hybrid DFT (HSE06) gives Cs<sub>2</sub>Zn<sub>4</sub>V<sub>4</sub>O<sub>15</sub> (C2/c) a calculated band gap of 4.9 eV.
DFT (r2SCAN) gives Y<sub>2</sub>Ni<sub>4</sub>SbAs<sub>3</sub> (P-4m2) a formation enthalpy of -0.7 eV atom⁻¹.